Within DFT-r2SCAN, diamond cubic Si is found to have a top of the phonon bands (216-site supercell) of 519 cm-1.
Within DFT-r2SCAN, h-BN (P63/mmc) (at the measured lattice) is found to have a top of the phonon bands (168-site supercell, without LO-TO splitting) of 1541 cm-1.